Computed values

bilayer of MoSSe (Se-Mo-S from the bottom) on WSe2 in AbA AcA stacking, sites lettered from the bottom, anions in capitals, strained to a common lattice by optB86b-vdW (remark: not checked against measurements; sensitive to the choice of valence shells) => total energy minus that of the AbA BaB stacking sequence 71.56 meV per unit cell, interlayer distance between facing atomic planes 3.767 Å